Relaxed structures from a DFT study of these cases:
- the reaction Al* + F* + Hdmae(g) → Al(dmae)* + HF(g) (dmae = 2-dimethylaminoethoxide) at a top Al atom (originally bonded to 3 F and 3 O) on fluorinated α-Al2O3(0001), with 10.2 F per nm²
- the reaction Al(dmae)* + 2 F* → Al vacancy + AlF2(dmae)(g) (dmae = 2-dimethylaminoethoxide) at a top Al atom (originally bonded to 3 F and 3 O) on fluorinated α-Al2O3(0001), with 10.2 F per nm²
- the reaction Al* + 3 F* → Al vacancy + AlF3(g) at a top Al atom (originally bonded to 3 F and 3 O) on fluorinated α-Al2O3(0001), with 10.2 F per nm²
- the reaction Al* + 3 F* + Hdmae(g) → Al vacancy + AlF2(dmae)(g) + HF(g) (dmae = 2-dimethylaminoethoxide) at a top Al atom (originally bonded to 3 F and 3 O) on fluorinated α-Al2O3(0001), with 10.2 F per nm²
- a top Al atom (originally bonded to 3 F and 3 O) carrying 1 dmae (the surface has 1 F fewer; dmae = 2-dimethylaminoethoxide) on fluorinated α-Al2O3(0001), with 10.2 F per nm²

They can include metastable forms and reference structures, such as a clean host or a free molecule. Learned potentials proposed many of the starting structures, and made any amorphous part.

A slab (Al56C4F27H10NO71), relaxed in r2SCAN+rVV10 with the first 42 atoms held:
169
Lattice="12.5758 0 0 -6.2879 10.891 0 0 0 30" pbc="T T F"
F 8.126 1.446 6.001
F 3.639 3.002 6.001
F -0.848 4.56 6
F 7.23 6.113 6.001
F 2.74 7.672 6
F -1.755 9.225 6
F 6.331 10.783 6
Al 0.031 0.167 7.603
Al 8.114 1.724 7.604
Al 3.624 3.28 7.603
Al -0.867 4.836 7.604
Al 7.217 6.391 7.604
Al 2.726 7.947 7.604
Al -1.766 9.503 7.603
F 8.436 0.029 8.319
F 3.944 1.584 8.319
F -0.547 3.14 8.318
F 7.538 4.697 8.318
F 3.046 6.253 8.318
F -1.445 7.808 8.318
F 6.639 9.364 8.318
O 11.106 0.622 8.385
O 1.325 1.072 8.357
O 6.614 2.178 8.385
O 9.409 2.628 8.357
O 2.123 3.734 8.385
O 4.918 4.184 8.357
O -2.368 5.29 8.385
O 0.427 5.74 8.357
O 5.716 6.846 8.385
O -4.065 7.295 8.357
O 1.225 8.402 8.385
O 4.02 8.852 8.357
O -3.267 9.957 8.384
O -0.472 10.407 8.357
Al 5.508 1.033 9.221
Al 1.017 2.589 9.221
Al 9.102 4.145 9.221
Al 4.61 5.701 9.221
Al 0.118 7.257 9.221
Al -4.372 8.813 9.221
Al 3.712 10.369 9.221
Al 2.662 0.475 9.538
Al 10.745 2.025 9.548
Al 1.764 5.135 9.543
Al -2.729 6.688 9.542
Al 5.357 8.249 9.542
Al 0.873 9.812 9.532
Al 6.254 3.578 9.551
O 4.282 0.12 10.444
O -0.265 8.674 10.443
O 6.82 0.531 10.485
O 9.611 0.903 10.475
O -0.201 1.668 10.473
O 2.321 2.087 10.496
O 5.12 2.458 10.479
O 7.88 3.22 10.481
O 10.404 3.636 10.496
O 0.63 4.012 10.476
O 3.387 4.78 10.47
O 5.916 5.195 10.486
O 8.713 5.564 10.478
O -1.098 6.318 10.468
O 1.424 6.739 10.483
O 4.219 7.123 10.471
O 6.981 7.887 10.47
O -3.074 8.307 10.471
O 2.5 9.45 10.46
O 5.021 9.864 10.489
O -4.766 10.236 10.462
Al -1.775 9.353 11.231
Al 0.022 0.017 11.293
Al 8.099 1.567 11.326
Al 3.607 3.13 11.32
Al -0.883 4.663 11.308
Al 7.196 6.225 11.298
Al 2.706 7.792 11.286
Al 5.374 1.043 11.827
Al 0.9 2.587 11.834
Al 8.952 4.134 11.841
Al 4.472 5.697 11.823
Al -0.014 7.242 11.801
Al -4.512 8.807 11.809
Al 3.59 10.367 11.815
O 11.154 0.52 12.634
O 4.687 4.065 12.642
O 5.759 6.74 12.635
O 8.28 7.145 12.641
O -1.567 7.894 12.565
O 1.311 8.278 12.561
O 3.809 8.708 12.647
O -3.238 9.862 12.606
O -0.706 10.262 12.576
O 8.365 0.138 12.657
O 1.11 0.929 12.67
O 3.869 1.691 12.661
O 6.666 2.046 12.663
O 9.186 2.487 12.675
O -0.616 3.263 12.666
O 2.172 3.624 12.663
O 7.443 4.79 12.684
O -2.319 5.178 12.658
O 0.202 5.609 12.68
O 2.963 6.355 12.675
O 6.563 9.476 12.654
Al 0.94 9.874 13.494
Al 2.78 0.567 13.614
Al 10.808 2.145 13.569
Al 1.822 5.245 13.616
Al -2.659 6.783 13.555
Al 5.426 8.351 13.572
Al 6.274 3.649 13.664
Al -1.936 9.309 13.772
Al 12.464 0.01 13.879
Al 3.518 3.113 13.932
Al -0.997 4.717 13.929
Al 7.068 6.226 13.884
Al 2.577 7.766 13.88
Al 7.898 1.516 13.961
F -0.263 8.717 14.401
F 5.061 2.731 14.745
O -3.009 8.18 14.683
O 2.278 9.272 14.74
O 5.073 9.758 14.74
O 6.863 0.282 14.771
O -0.437 1.515 14.767
O 2.393 1.954 14.759
O 7.674 3.055 14.814
O 10.479 3.549 14.758
F 0.558 4.109 14.837
O 3.143 4.646 14.793
O 5.978 5.126 14.778
F 8.64 5.681 14.817
O -1.297 6.251 14.817
O 1.435 6.696 14.791
F 4.147 7.236 14.821
O 6.773 7.752 14.763
F -4.842 10.342 14.84
O -2.187 10.733 14.792
F 9.511 0.996 14.852
Al 0.878 2.397 15.488
Al 8.963 3.992 15.504
Al 4.458 5.54 15.511
Al -4.489 8.651 15.472
Al 3.553 10.192 15.481
Al -0.066 7.307 15.597
Al -0.777 10.836 15.871
O -0.614 9.06 16.556
F 0.845 2.575 17.119
F 9.065 4.32 17.112
F 4.344 5.819 17.127
F -4.362 8.82 17.102
F 3.465 10.315 17.117
F 5.399 0.872 17.227
H 0.987 4.856 17.202
H -0.799 4.884 17.288
N 0.158 6.763 17.481
H 2.269 6.724 17.564
C 0.125 5.298 17.691
H -1.907 6.94 17.78
H 1.566 8.343 17.765
C -0.978 8.883 17.934
C 1.451 7.287 18.007
H -1.968 9.302 18.125
C -0.997 7.391 18.187
H -0.257 9.399 18.573
H 0.179 5.073 18.758
H 1.479 7.158 19.092
H -0.945 7.16 19.255

A slab (Al56C4F27H10NO71), relaxed in r2SCAN+rVV10 with the first 42 atoms held:
169
Lattice="12.5758 0 0 -6.2879 10.891 0 0 0 30" pbc="T T F"
F 8.126 1.446 6.001
F 3.639 3.002 6.001
F -0.848 4.56 6
F 7.23 6.113 6.001
F 2.74 7.672 6
F -1.755 9.225 6
F 6.331 10.783 6
Al 0.031 0.167 7.603
Al 8.114 1.724 7.604
Al 3.624 3.28 7.603
Al -0.867 4.836 7.604
Al 7.217 6.391 7.604
Al 2.726 7.947 7.604
Al -1.766 9.503 7.603
F 8.436 0.029 8.319
F 3.944 1.584 8.319
F -0.547 3.14 8.318
F 7.538 4.697 8.318
F 3.046 6.253 8.318
F -1.445 7.808 8.318
F 6.639 9.364 8.318
O 11.106 0.622 8.385
O 1.325 1.072 8.357
O 6.614 2.178 8.385
O 9.409 2.628 8.357
O 2.123 3.734 8.385
O 4.918 4.184 8.357
O -2.368 5.29 8.385
O 0.427 5.74 8.357
O 5.716 6.846 8.385
O -4.065 7.295 8.357
O 1.225 8.402 8.385
O 4.02 8.852 8.357
O -3.267 9.957 8.384
O -0.472 10.407 8.357
Al 5.508 1.033 9.221
Al 1.017 2.589 9.221
Al 9.102 4.145 9.221
Al 4.61 5.701 9.221
Al 0.118 7.257 9.221
Al -4.372 8.813 9.221
Al 3.712 10.369 9.221
Al 2.664 0.472 9.542
Al 10.745 2.025 9.545
Al 6.255 3.58 9.545
Al 1.765 5.137 9.54
Al -2.728 6.692 9.542
Al 5.359 8.25 9.541
Al 0.867 9.807 9.54
O 4.289 0.109 10.464
O 6.815 0.524 10.488
O 9.609 0.9 10.474
O -0.203 1.665 10.471
O 2.321 2.084 10.488
O 5.12 2.456 10.466
O 7.881 3.222 10.472
O 10.405 3.634 10.489
O 0.627 4.011 10.468
O 3.388 4.782 10.461
O 5.917 5.198 10.485
O 8.711 5.566 10.472
O -1.101 6.329 10.466
O 1.423 6.747 10.486
O 4.222 7.127 10.466
O 6.984 7.89 10.471
O -3.07 8.305 10.485
O -0.269 8.677 10.461
O 2.495 9.447 10.466
O 5.019 9.863 10.489
O -4.762 10.236 10.468
Al 0.017 0.012 11.295
Al 8.093 1.566 11.308
Al 3.611 3.127 11.298
Al -0.886 4.672 11.292
Al 7.2 6.231 11.299
Al 2.709 7.791 11.289
Al -1.778 9.345 11.283
Al 5.376 1.031 11.83
Al 0.892 2.586 11.823
Al 8.953 4.137 11.829
Al 4.481 5.702 11.813
Al -0.012 7.25 11.813
Al -4.504 8.81 11.818
Al 3.578 10.368 11.821
O 11.153 0.515 12.635
O 3.863 1.7 12.634
O 6.667 2.06 12.632
O 2.171 3.625 12.636
O 4.69 4.063 12.628
O -2.326 5.176 12.632
O 0.203 5.593 12.649
O 2.972 6.365 12.648
O 5.763 6.745 12.634
O -1.534 7.913 12.625
O 1.284 8.29 12.607
O -3.221 9.852 12.627
O -0.693 10.259 12.642
O 8.355 0.135 12.663
O 1.106 0.931 12.66
O 9.183 2.485 12.66
O -0.624 3.249 12.657
O 7.446 4.799 12.673
O 8.288 7.149 12.651
O 3.803 8.712 12.651
O 6.564 9.478 12.657
Al 2.76 0.581 13.585
Al 10.804 2.127 13.575
Al 6.277 3.659 13.626
Al 1.837 5.235 13.568
Al -2.654 6.791 13.562
Al 5.427 8.356 13.578
Al 0.932 9.889 13.571
Al 12.466 0.012 13.889
Al 7.926 1.547 13.912
Al 3.514 3.115 13.899
Al -1.011 4.677 13.887
Al 7.068 6.229 13.889
Al 2.578 7.778 13.876
Al -1.918 9.335 13.868
O 2.383 1.979 14.738
F 5.067 2.676 14.71
O 10.462 3.535 14.743
O 1.471 6.643 14.722
O -3.014 8.19 14.721
F -0.31 8.726 14.695
O 5.068 9.762 14.746
O 6.868 0.38 14.774
F 9.528 1.015 14.811
O -0.428 1.523 14.772
O 7.661 3.07 14.783
F 0.542 4.12 14.83
O 3.159 4.639 14.762
O 5.964 5.116 14.759
F 8.633 5.679 14.831
O -1.323 6.192 14.756
F 4.144 7.246 14.813
O 6.771 7.752 14.77
O 2.278 9.283 14.758
F -4.842 10.351 14.822
O -2.211 10.848 14.762
Al 0.877 2.432 15.492
Al 8.956 3.991 15.491
Al 4.445 5.559 15.493
Al -0.025 7.089 15.527
Al -4.503 8.663 15.497
Al 3.553 10.214 15.494
Al 5.449 0.318 15.832
O -0.752 9.817 16.872
H 5.368 3.495 16.985
F 0.957 2.616 17.119
H 3.734 2.765 17.103
F 8.883 4.16 17.122
F 4.42 5.789 17.116
F -4.461 8.944 17.111
F 3.471 10.496 17.107
F 0.022 7.045 17.16
H 7.284 2.324 17.392
N 5.359 1.456 17.466
C 4.737 2.796 17.526
H 7.276 0.613 17.882
H 3.544 0.532 17.975
C 6.76 1.568 17.972
C -1.119 10.01 18.211
C 4.574 0.517 18.344
H -1.867 9.273 18.521
H 4.673 3.129 18.564
H -0.248 9.89 18.866
H 6.744 1.877 19.019
H 4.584 0.896 19.37

A slab (Al56C4F27H10NO71), relaxed in r2SCAN+rVV10 with the first 42 atoms held:
169
Lattice="12.5758 0 0 -6.2879 10.891 0 0 0 30" pbc="T T F"
F 8.126 1.446 6.001
F 3.639 3.002 6.001
F -0.848 4.56 6
F 7.23 6.113 6.001
F 2.74 7.672 6
F -1.755 9.225 6
F 6.331 10.783 6
Al 0.031 0.167 7.603
Al 8.114 1.724 7.604
Al 3.624 3.28 7.603
Al -0.867 4.836 7.604
Al 7.217 6.391 7.604
Al 2.726 7.947 7.604
Al -1.766 9.503 7.603
F 8.436 0.029 8.319
F 3.944 1.584 8.319
F -0.547 3.14 8.318
F 7.538 4.697 8.318
F 3.046 6.253 8.318
F -1.445 7.808 8.318
F 6.639 9.364 8.318
O 11.106 0.622 8.385
O 1.325 1.072 8.357
O 6.614 2.178 8.385
O 9.409 2.628 8.357
O 2.123 3.734 8.385
O 4.918 4.184 8.357
O -2.368 5.29 8.385
O 0.427 5.74 8.357
O 5.716 6.846 8.385
O -4.065 7.295 8.357
O 1.225 8.402 8.385
O 4.02 8.852 8.357
O -3.267 9.957 8.384
O -0.472 10.407 8.357
Al 5.508 1.033 9.221
Al 1.017 2.589 9.221
Al 9.102 4.145 9.221
Al 4.61 5.701 9.221
Al 0.118 7.257 9.221
Al -4.372 8.813 9.221
Al 3.712 10.369 9.221
Al 2.664 0.472 9.542
Al 10.745 2.025 9.545
Al 6.255 3.58 9.545
Al 1.765 5.137 9.54
Al -2.728 6.692 9.542
Al 5.359 8.25 9.541
Al 0.867 9.807 9.54
O 4.289 0.109 10.464
O 6.815 0.524 10.488
O 9.609 0.9 10.474
O -0.203 1.665 10.471
O 2.32 2.084 10.487
O 5.12 2.456 10.466
O 7.881 3.222 10.472
O 10.405 3.634 10.489
O 0.627 4.011 10.468
O 3.388 4.782 10.461
O 5.917 5.198 10.485
O 8.711 5.566 10.472
O -1.101 6.329 10.466
O 1.423 6.747 10.486
O 4.222 7.126 10.466
O 6.984 7.89 10.471
O -3.07 8.305 10.485
O -0.269 8.677 10.461
O 2.495 9.447 10.466
O 5.019 9.863 10.489
O -4.762 10.236 10.468
Al 0.017 0.012 11.296
Al 8.093 1.566 11.308
Al 3.611 3.127 11.298
Al -0.886 4.672 11.292
Al 7.2 6.23 11.298
Al 2.709 7.791 11.289
Al -1.778 9.345 11.283
Al 5.376 1.031 11.83
Al 0.892 2.586 11.823
Al 8.953 4.137 11.829
Al 4.481 5.702 11.813
Al -0.012 7.25 11.813
Al -4.504 8.81 11.818
Al 3.578 10.368 11.821
O 11.153 0.515 12.636
O 3.862 1.701 12.633
O 6.667 2.06 12.632
O 2.171 3.625 12.636
O 4.69 4.063 12.628
O -2.326 5.176 12.632
O 0.203 5.593 12.649
O 2.972 6.365 12.648
O 5.763 6.745 12.634
O -1.533 7.913 12.626
O 1.284 8.29 12.608
O -3.221 9.852 12.626
O -0.693 10.259 12.642
O 8.355 0.135 12.663
O 1.106 0.931 12.659
O 9.183 2.485 12.661
O -0.624 3.249 12.657
O 7.446 4.798 12.673
O 8.288 7.149 12.651
O 3.803 8.712 12.651
O 6.564 9.478 12.657
Al 2.76 0.582 13.584
Al 10.804 2.127 13.575
Al 6.277 3.658 13.626
Al 1.837 5.235 13.568
Al -2.654 6.791 13.563
Al 5.427 8.356 13.578
Al 0.932 9.888 13.571
Al 12.466 0.012 13.889
Al 7.926 1.547 13.912
Al 3.514 3.115 13.899
Al -1.011 4.676 13.887
Al 7.068 6.229 13.889
Al 2.578 7.778 13.876
Al -1.918 9.336 13.868
O 2.383 1.979 14.737
F 5.067 2.676 14.71
O 10.462 3.535 14.743
O 1.471 6.642 14.722
O -3.014 8.19 14.721
F -0.31 8.728 14.697
O 5.068 9.762 14.746
O 6.869 0.379 14.775
F 9.528 1.014 14.812
O -0.428 1.523 14.772
O 7.661 3.07 14.783
F 0.542 4.12 14.83
O 3.159 4.639 14.762
O 5.964 5.115 14.759
F 8.633 5.679 14.831
O -1.324 6.192 14.756
F 4.144 7.246 14.814
O 6.771 7.752 14.77
O 2.277 9.283 14.758
F -4.842 10.351 14.822
O -2.211 10.851 14.759
Al 0.877 2.432 15.492
Al 8.956 3.991 15.491
Al 4.445 5.558 15.493
Al -0.025 7.089 15.527
Al -4.503 8.663 15.497
Al 3.553 10.213 15.494
Al 5.448 0.321 15.83
O -0.772 9.822 16.873
H 5.427 3.5 16.975
F 0.957 2.617 17.119
H 3.779 2.804 17.109
F 8.883 4.159 17.121
F 4.419 5.788 17.117
F -4.464 8.942 17.112
F 3.471 10.493 17.107
F 0.024 7.051 17.159
H 7.322 2.292 17.387
N 5.38 1.463 17.464
C 4.786 2.816 17.524
H 7.279 0.582 17.879
H 3.548 0.574 17.975
C 6.783 1.547 17.968
C -1.14 10.022 18.211
C 4.578 0.54 18.343
H -1.902 9.299 18.519
H 4.737 3.153 18.561
H -0.273 9.886 18.869
H 6.775 1.858 19.015
H 4.595 0.919 19.369

A slab (Al56C4F27H10NO71), relaxed in r2SCAN+rVV10 with the first 42 atoms held:
169
Lattice="12.5758 0 0 -6.2879 10.891 0 0 0 30" pbc="T T F"
F 8.126 1.446 6.001
F 3.639 3.002 6.001
F -0.848 4.56 6
F 7.23 6.113 6.001
F 2.74 7.672 6
F -1.755 9.225 6
F 6.331 10.783 6
Al 0.031 0.167 7.603
Al 8.114 1.724 7.604
Al 3.624 3.28 7.603
Al -0.867 4.836 7.604
Al 7.217 6.391 7.604
Al 2.726 7.947 7.604
Al -1.766 9.503 7.603
F 8.436 0.029 8.319
F 3.944 1.584 8.319
F -0.547 3.14 8.318
F 7.538 4.697 8.318
F 3.046 6.253 8.318
F -1.445 7.808 8.318
F 6.639 9.364 8.318
O 11.106 0.622 8.385
O 1.325 1.072 8.357
O 6.614 2.178 8.385
O 9.409 2.628 8.357
O 2.123 3.734 8.385
O 4.918 4.184 8.357
O -2.368 5.29 8.385
O 0.427 5.74 8.357
O 5.716 6.846 8.385
O -4.065 7.295 8.357
O 1.225 8.402 8.385
O 4.02 8.852 8.357
O -3.267 9.957 8.384
O -0.472 10.407 8.357
Al 5.508 1.033 9.221
Al 1.017 2.589 9.221
Al 9.102 4.145 9.221
Al 4.61 5.701 9.221
Al 0.118 7.257 9.221
Al -4.372 8.813 9.221
Al 3.712 10.369 9.221
Al 2.664 0.474 9.541
Al 10.744 2.024 9.547
Al 6.255 3.579 9.548
Al 1.766 5.136 9.54
Al -2.729 6.691 9.542
Al 5.359 8.25 9.541
Al 0.869 9.81 9.537
O 4.286 0.113 10.457
O 6.817 0.527 10.489
O 9.609 0.901 10.475
O -0.201 1.666 10.472
O 2.321 2.086 10.491
O 5.121 2.456 10.471
O 7.881 3.221 10.476
O 10.405 3.635 10.491
O 0.629 4.013 10.471
O 3.387 4.783 10.462
O 5.918 5.199 10.483
O 8.713 5.565 10.475
O -1.099 6.324 10.467
O 1.423 6.744 10.485
O 4.22 7.126 10.468
O 6.983 7.89 10.469
O -3.07 8.305 10.479
O -0.268 8.675 10.455
O 2.496 9.448 10.464
O 5.019 9.863 10.49
O -4.763 10.236 10.465
Al 0.019 0.013 11.295
Al 8.095 1.567 11.325
Al 3.612 3.13 11.31
Al -0.884 4.667 11.293
Al 7.198 6.229 11.297
Al 2.707 7.793 11.285
Al -1.778 9.349 11.264
Al 5.377 1.036 11.833
Al 0.899 2.583 11.826
Al 8.951 4.134 11.835
Al 4.479 5.701 11.814
Al -0.012 7.249 11.805
Al -4.507 8.811 11.812
Al 3.582 10.369 11.819
O 11.153 0.516 12.635
O 3.866 1.698 12.645
O 6.67 2.057 12.647
O 2.173 3.623 12.644
O 4.689 4.072 12.627
O -2.321 5.177 12.642
O 5.763 6.745 12.631
O 8.285 7.151 12.644
O -1.545 7.901 12.605
O 1.293 8.281 12.596
O 3.805 8.711 12.648
O -3.229 9.853 12.618
O -0.698 10.256 12.615
O 8.362 0.135 12.666
O 1.109 0.928 12.666
O 9.186 2.486 12.668
O -0.62 3.253 12.657
O 7.444 4.798 12.676
O 0.204 5.604 12.667
O 2.967 6.361 12.656
O 6.564 9.477 12.655
Al 0.933 9.889 13.549
Al 2.775 0.577 13.604
Al 10.804 2.13 13.57
Al 6.275 3.659 13.648
Al 1.839 5.229 13.577
Al -2.663 6.787 13.552
Al 5.428 8.352 13.575
Al -1.926 9.334 13.832
Al 12.468 0.01 13.885
Al 7.902 1.534 13.95
Al 3.52 3.111 13.919
Al -1.004 4.682 13.893
Al 7.069 6.23 13.884
Al 2.59 7.774 13.87
F -0.285 8.704 14.564
O 2.38 1.971 14.746
F 5.07 2.732 14.706
O 10.475 3.536 14.745
O -2.999 8.179 14.711
O 5.068 9.759 14.739
O 6.852 0.336 14.771
F 9.519 1 14.845
O -0.431 1.517 14.771
O 7.677 3.074 14.8
F 0.554 4.122 14.816
O 3.151 4.643 14.771
O 5.976 5.131 14.772
F 8.645 5.687 14.806
O -1.312 6.201 14.794
O 1.475 6.653 14.764
F 4.151 7.238 14.806
O 6.777 7.755 14.762
O 2.274 9.268 14.757
F -4.849 10.34 14.845
O -2.209 10.803 14.769
Al 0.876 2.421 15.488
Al 8.968 3.997 15.498
Al 4.454 5.536 15.508
Al -0.032 7.175 15.486
Al -4.491 8.654 15.484
Al 3.553 10.197 15.488
Al 5.448 0.231 15.892
O -0.651 9.57 16.729
F 5.249 1.429 17.015
F 0.832 2.704 17.105
F 9.09 4.343 17.1
F 4.308 5.853 17.114
F -4.392 8.818 17.115
F 3.481 10.339 17.122
H 0.8 5.048 17.22
H -0.98 5.164 17.382
N 0.053 7.026 17.414
H 2.166 6.936 17.528
H -2.017 7.365 17.592
H 1.489 8.583 17.629
C -0.021 5.564 17.714
C 1.357 7.546 17.928
C -0.998 9.218 18.038
C -1.108 7.705 18.097
H -1.966 9.631 18.347
H 0.075 5.411 18.789
H -0.248 9.578 18.753
H 1.364 7.47 19.017
H -1.138 7.352 19.132

A slab (Al56C4F27H10NO71), relaxed in r2SCAN+rVV10 with the first 42 atoms held:
169
Lattice="12.5758 0 0 -6.2879 10.891 0 0 0 30" pbc="T T F"
F 8.126 1.446 6.001
F 3.639 3.002 6.001
F -0.848 4.56 6
F 7.23 6.113 6.001
F 2.74 7.672 6
F -1.755 9.225 6
F 6.331 10.783 6
Al 0.031 0.167 7.603
Al 8.114 1.724 7.604
Al 3.624 3.28 7.603
Al -0.867 4.836 7.604
Al 7.217 6.391 7.604
Al 2.726 7.947 7.604
Al -1.766 9.503 7.603
F 8.436 0.029 8.319
F 3.944 1.584 8.319
F -0.547 3.14 8.318
F 7.538 4.697 8.318
F 3.046 6.253 8.318
F -1.445 7.808 8.318
F 6.639 9.364 8.318
O 11.106 0.622 8.385
O 1.325 1.072 8.357
O 6.614 2.178 8.385
O 9.409 2.628 8.357
O 2.123 3.734 8.385
O 4.918 4.184 8.357
O -2.368 5.29 8.385
O 0.427 5.74 8.357
O 5.716 6.846 8.385
O -4.065 7.295 8.357
O 1.225 8.402 8.385
O 4.02 8.852 8.357
O -3.267 9.957 8.384
O -0.472 10.407 8.357
Al 5.508 1.033 9.221
Al 1.017 2.589 9.221
Al 9.102 4.145 9.221
Al 4.61 5.701 9.221
Al 0.118 7.257 9.221
Al -4.372 8.813 9.221
Al 3.712 10.369 9.221
Al 2.668 0.474 9.545
Al 10.75 2.028 9.536
Al 6.248 3.58 9.549
Al 1.767 5.133 9.544
Al -2.729 6.693 9.54
Al 5.364 8.251 9.535
Al 0.866 9.809 9.54
O 4.301 0.11 10.471
O 6.815 0.52 10.49
O 9.61 0.905 10.467
O -0.207 1.674 10.459
O 2.325 2.087 10.483
O 5.121 2.453 10.484
O 7.873 3.228 10.464
O 10.406 3.644 10.488
O 0.621 4.016 10.474
O 3.387 4.782 10.462
O 5.917 5.198 10.48
O 8.712 5.57 10.478
O -1.103 6.331 10.478
O 1.42 6.751 10.496
O 4.225 7.127 10.464
O 6.994 7.885 10.459
O -3.058 8.298 10.482
O -0.266 8.683 10.477
O 2.495 9.441 10.467
O 5.017 9.861 10.477
O -4.749 10.236 10.459
Al 0.027 0.008 11.295
Al 8.082 1.57 11.289
Al 3.603 3.122 11.325
Al -0.892 4.677 11.302
Al 7.19 6.238 11.3
Al 2.722 7.784 11.289
Al -1.785 9.351 11.288
Al 0.895 2.593 11.818
Al 8.934 4.175 11.82
Al 4.483 5.689 11.812
Al -0.001 7.245 11.818
Al -4.479 8.811 11.816
Al 3.598 10.358 11.792
Al 5.359 1.048 11.866
O 8.386 0.142 12.64
O 11.19 0.489 12.599
O 1.073 0.959 12.621
O 9.179 2.53 12.61
O 2.169 3.629 12.623
O 4.69 4.056 12.623
O 2.972 6.375 12.644
O 5.77 6.739 12.616
O 1.288 8.298 12.638
O 6.574 9.467 12.588
O -3.167 9.839 12.602
O 3.842 1.666 12.68
O 6.686 2.046 12.669
O -0.643 3.239 12.678
O 7.434 4.801 12.675
O -2.325 5.155 12.675
O 0.202 5.585 12.665
O 8.311 7.145 12.65
O -1.491 7.909 12.662
O 3.804 8.714 12.653
O -0.665 10.284 12.709
Al 10.76 2.058 13.41
Al 5.477 8.357 13.53
Al 0.968 9.903 13.523
Al 1.844 5.229 13.557
Al -2.65 6.795 13.589
Al 2.627 0.54 13.653
Al 6.254 3.656 13.66
Al 8.048 1.626 13.903
Al 3.504 3.079 13.934
Al -1.01 4.643 13.923
Al 7.084 6.226 13.89
Al 2.608 7.785 13.89
Al -1.882 9.341 13.871
Al -6.279 10.889 13.927
F 7.018 0.394 14.713
O 9.643 1.129 14.722
O 2.341 1.992 14.722
F 5.058 2.742 14.741
O 3.143 4.649 14.73
O 1.479 6.662 14.731
O 6.795 7.76 14.73
O -2.971 8.209 14.738
O 5.109 9.737 14.686
O -4.772 10.418 14.739
F -2.227 10.822 14.735
O -0.425 1.547 14.849
O 7.651 3.108 14.806
O 5.961 5.142 14.771
F 8.656 5.647 14.839
O -1.314 6.173 14.782
F 4.135 7.244 14.826
F -0.319 8.832 14.829
O 2.292 9.314 14.797
O 10.464 3.511 14.886
F 0.518 4.118 14.876
Al 3.614 10.329 15.279
Al -4.515 8.817 15.396
Al 4.419 5.541 15.481
Al -0.024 7.12 15.476
Al 1.011 2.514 15.745
Al 8.854 3.969 15.722
Al 10.766 1.934 16.037
F 10.461 0.201 16.787
H 7.307 6.603 16.756
F -0.485 2.534 17.007
O 9.403 2.656 16.95
H -2.821 6.614 17.015
F 1.881 3.071 17.051
F 4.362 5.799 17.106
F -0.099 7.305 17.109
F -4.476 8.761 17.058
N 8.485 4.982 17.461
H 6.402 5.292 17.532
H -1.961 5.168 17.584
C 7.311 5.882 17.562
C -2.855 5.781 17.713
C 9.35 2.885 18.353
H 7.312 3.524 18.382
C 8.305 3.953 18.524
H 7.358 6.432 18.504
H 10.333 3.195 18.717
H -2.874 6.178 18.73
H 9.061 1.967 18.869
H 8.346 4.428 19.509
